Simulation summary

* non-crystalline In-Ga oxide of metal composition In:Ga = 2:1, Ga atom (bonded to 5 O; 3.69 Å from the defect) at an O vacancy (charge +2; the missing O was bonded to 2 In and 1 Ga; nearest metals Ga at 2.0 Å, In at 2.3 Å, In at 2.6 Å, Ga at 2.9 Å and Ga at 3.7 Å): r²SCAN (remark: such values missed their lab check; a learned potential made the glass) nuclear quadrupole coupling constant C_Q of ⁷¹Ga -8.0 MHz, η (EFG) 0.20
* reaction 6 W(s) + (CH3)2NNH2(g) → 2 W2N(s) + 2 WC(s) + 4 H2(g): optB88-vdW//rev-vdW-DF2 (remark: not checked against measurements) electronic contribution to the reaction energy -2.28 eV, free energy change of the reaction at 200 °C, 1 bar of each gas -4.64 eV, free energy change of the reaction at 300 °C, 1 bar of each gas -4.94 eV, free energy change of the reaction at 400 °C, 1 bar of each gas -5.25 eV
* O interstitial near the amorphous HfO₂/amorphous InGaZnO₄ interface, 6.1 Å into the amorphous InGaZnO4 from interface 1, bonded to 1 In + 1 O + 1 Zn at charge 0, bonded to 3 Ga + 1 In at charge -2: r²SCAN (remark: one site in one model; shallow levels aren't counted) preferred charge state for a Fermi level at the valence band top of amorphous InGaZnO₄ 0.00 e, stable charge q with the Fermi energy at the amorphous InGaZnO₄ conduction-band edge -2 e
* non-crystalline Ga-Zn oxide of metal composition Ga:Zn = 1:2, O atom (bonded to 4 Zn; 3.83 Å from the defect) at an O vacancy with one H 3.8 Å away (charge -1; as H on metal; the missing O was bonded to 2 Ga and 1 Zn; the metals nearest to the vacant site are Zn at 1.7 Å, Ga at 1.8 Å, Zn at 2.1 Å, Zn at 2.4 Å and Zn at 2.8 Å): r²SCAN (remark: such values missed their lab check; a learned potential made the glass; metals trap two of the electrons, and in HSE06 such forms are almost never as stable as charge +1) oxygen-17 quadrupolar coupling C_Q 2.53 MHz, η (EFG) 0.29
* monoclinic HfO₂, pair made of substitutional zirconium on the hafnium site and substitutional scandium on the hafnium site, charge +1, spin 1, about C1 symmetry, nucleus: O with 3 Hf at 2.04 to 2.21 Å, 2.63 Å from the atom with the most spin: HSE net p-electron spin within the atom's projector augmented-wave sphere 0.073 electrons
* gas-phase dissociative ionization e⁻ + Mg(SiMe3)Cl → Mg(SiMe3)⁺ + Cl + 2 e⁻: PBE0-D3(BJ)//ωB97X-D3(BJ) (remark: not checked against measurements) Eth (thermochemical, 0 K) 10.56 eV
* clean InP(001) with the (2×4) mixed-dimer reconstruction, reaction CCl4(g) → CCl3* + Cl* (dissociative adsorption; CCl3 goes to the P atom and Cl to the In atom) at the two atoms of one dimer (bare In and bare P), slab model with a 2.77 nm² lateral cell: rev-vdW-DF2//r²SCAN+rVV10 (remark: not checked against measurements) reactant adsorption energy (negative if bound) -0.37 eV, reaction energy from separated reactants to product -2.17 eV
* interstitial N near the interface of SiO2 on Si3N4, 1.7 Å into the amorphous SiO2 from interface 1, bonded to 3 Si at charge +1, bonded to 2 Si at charge -3: HSE (remark: one site in one model; the defect moves or rebonds away from this site; its depth differs with its charge) net spin moment, q = -3 0.00 μB, distance from the N atom to its nearest bonded neighbor, Si, in the -3 charge state 1.615 Å, atomic charge of N in the intrinsic atomic orbital basis, charge state -3 -1.23 e
* reaction SiH3CH3* → SiH2CH3* + H* on Si-terminated CoSi2(111) precovered with 2.7 Me-amd per nm², 1.49 nm² cell, Me-amd: N,N'-dimethylacetamidinate: rev-vdW-DF2 (remark: this method missed its lab check on clean surfaces' barriers; the layer has a lower arrangement that the search missed; counts from the reactant's rearranged layer; the top may be too high, as its layer is in a higher form than the reactant's) energy of the activated complex relative to the reactant in the gas phase 0.43 eV
* one H sitting in an O vacancy of amorphous In-Si oxide having In:Si = 5:1: HISS (remark: a learned potential made the glass; not checked against measurements; leaves out levels buried in the valence band; some of its traps are shallow in r2SCAN, and may ionise in a larger cell) σ_sites of the occupied KS defect level, charge -1 0.38 eV
* In-Ga-Zn oxide (amorphous, 3:1:2 metal atomic ratio), O atom (bonded to 1 In, 1 Ga and 1 Zn; to 3 In and 1 Zn without the defect; 3.02 Å from the defect) at an O vacancy holding one H (charge -1; as H on metal; the missing O was bonded to 1 In and 3 Zn; nearest metals Zn at 1.7 Å, Zn at 1.9 Å, In at 2.0 Å, Zn at 2.1 Å and Zn at 3.3 Å): HSE06 on r²SCAN geometries (remark: such values missed their lab check; a learned potential made the glass; it may ionize in a larger cell; metals trap two of the electrons, and in HSE06 such forms are almost never as stable as charge +1) oxygen-17 quadrupolar coupling C_Q 3.89 MHz
* otherwise H-covered Si(111), band of the antisymmetric Ge-H stretch of GeH3 bonded to Si (4 modes per cell) at the reacting site after the step Ge2H6(g) → GeH3* + GeH3* (at two neighbouring top atoms (bare Si and bare Si)), 1.2 nm² cell: rev-vdW-DF2 (remark: the product may have lower forms) ⟨d⟩ of the stretching bonds 1.542 Å